crystal; space group; case; functional; remark; result
Cu2ZnGeTe3S; Cm; interstitial Li; a hydrogen-like model (on r2SCAN+rVV10's band mass); a hydrogen-like estimate; "donor level below the CBM 0.02 eV; deepest defect energy level (above the VBM or below the CBM, whichever is closer) 0.02 eV"
(114) tetragonal Zn5Cu2Ru surface; I4/mmm, no. 139; -; r²SCAN; -; specific surface energy 1.32 J/m^2